DFT results

Compound, Symmetry, System, Theory, Remark, Result, experiment
orthorhombic As4Se3S3, Pmc2_1, -, HSE, -, calculated smallest direct gap 1.39 eV, -
Sc3MoN4, I-43m, -, r2SCAN+rVV10, -, shear modulus 175 GPa; Young modulus 423 GPa, -
ferroelectric orthorhombic zirconia, -, Cr_Zr, "r2SCAN, against HSE06's band edges", -, "donor energy level below the bottom of the conduction band 3.97 eV; acceptor ionization energy 2.08 eV; deepest defect energy level (above the VBM or below the CBM, whichever is closer) 2.08 eV; defect emission peak energy 2.24 eV; classical energy barrier to non-radiative capture at the defect 1.07 eV", -
rhombohedral Zn3Al2Se6, R3, -, "r2SCAN+rVV10, with faces that a learned potential relaxed and DFT didn't", -, "E_f (5 nm NP, from slabs relaxed by MLIP, not DFT) -0.773 eV atom⁻¹", -
orthorhombic sodium germanate (Na2GeO3), Cmc2_1, -, HSE, -, calculated smallest direct gap 5.16 eV; bandgap calculated with spin–orbit coupling (SOC) 4.90 eV; ρ 3.31 g/cm3; energy above the convex hull of competing phases -62 meV/atom, density 3.31 g/cm³ (orthorhombic)
rhombohedral Hf3MnFe8, R3m, neutral v_Fe, r²SCAN, -, change in total cell magnetization due to one vacancy -1.55 Bohr magnetons, -
tetragonal red lead, -, Ga_i, a hydrogen-like model (on r2SCAN's band mass), a hydrogen-like estimate, donor energy level below the bottom of the conduction band 0.02 eV, -
Li2CaSiO4, I-42m, -, evGW0, -, calculated band gap 9.0 eV, -
orthorhombic PdPt31S32, Immm, -, r²SCAN, -, atomic volume 19 Å3/atom, -
Ti(CO3)2, P21/c, -, HSE, -, calculated band gap 3.5 eV, -
Ti5Ga4, P63/mcm, -, r²SCAN, the magnetic order is undecided, maximum on-site magnetic moment 0.65 Bohr magnetons; magnetic polarization J 0.20 T; Fermi-level spin polarization magnitude 0.00 %; E(lowest non-FM order) − E(FM) 1 meV per magnetic atom, -
platinum (Pt), -, (111) face, RPBE, -, RPBE ΔE_ads(*O) 1.497 eV; RPBE adsorption energy of OOH 4.08 eV; ΔE(*O) − ΔE(*OOH) (GGA-RPBE) -2.58 eV, -
rhombohedral Mg4ZnSe5, R3m, -, "the study of doping limits (r2SCAN, against HSE06's band edges)", -, n-type doping limit (E_CBM − EF) -0.21 eV, -
triclinic K4Bi2O5, P-1, -, HSE, -, calculated band gap 3.7 eV, -
monoclinic Hf3CuSi3, C2/m, -, r²SCAN, -, formation enthalpy -0.8 eV atom⁻¹, -
orthorhombic Zn4TeSe3, Pmm2, -, a fit to the RPA's screening (on r2SCAN's bands), -, range-separation parameter of the model dielectric function 1.21 Å⁻¹, -
Ca7AuV8O16, C2/m, -, HSE, -, magnetization M 0.0 μ_B/atom, -
trigonal TiNb2O6, P321, -, r²SCAN, -, formation enthalpy -2.9 eV atom⁻¹, -
orthorhombic Zr3Fe4Si4, Immm, -, r²SCAN, -, K0 152 GPa, -
tetragonal AgCuHgSnTe4, I-4, -, r2SCAN+rVV10, -, magnetization M 0.0 μ_B/atom, -
triclinic YTi7Nb8C16, P-1, -, "r2SCAN, from the elastic constants", -, polycrystalline longitudinal sound velocity 9.18 km/s; shear-wave speed in the polycrystal 5.59 km/s; θD from the elastic constants Cij 826 K, -
monoclinic CdSiAsP, Cc, -, DD-r2SCANH with spin-orbit coupling, -, difference between the lowest direct and fundamental band gaps (E_dir − Eg) in DD-r2SCANH 0.00 eV, -
rhombohedral HfTiC2, R-3m, compare: mixture, PBEsol against the same mixture relaxed again, -, PBEsol energy relative to the mixture of competing phases 46 meV/atom, -
LaNi2Si2, I4/mmm, -, GGA-PBEsol, -, formation enthalpy -0.8 eV atom⁻¹, -
trigonal Ca24Co5ScO36, P-3, -, r2SCAN+U, the magnetic order is undecided, magnetization M 0.1 μ_B/atom, -
tetragonal LaAgF4 (101), P4/mmm, -, r²SCAN, -, surface energy per unit area 0.4 J m-2, -
orthorhombic Li2Mn(CO3)2, Fdd2, -, HSE, -, atomic volume 12 Å3/atom, -
half-Heusler LiAlSi, -, -, G₀W₀@r2SCAN, -, calculated difference between the direct and fundamental G0W0 band gaps without excitonic effects 1.77 eV, -
monoclinic Ag16Be7NiGe8S32, C2, -, r2SCANh, -, formation enthalpy -0.5 eV atom⁻¹, -
tetragonal Ga2BiP, P-4m2, -, HSE, -, calculated band gap 0.0 eV, -
cubic Ca2Pd6Be, Fm-3m, -, r²SCAN, -, ρ 8.18 g/cm3; energy above the convex hull of competing phases -12 meV/atom; E_coh 4.27 eV atom⁻¹; DOS at EF 0.26 per eV per atom, -
monoclinic Zr4AsTe5, C2/m, -, r²SCAN, -, magnetization M 0.0 μ_B/atom, -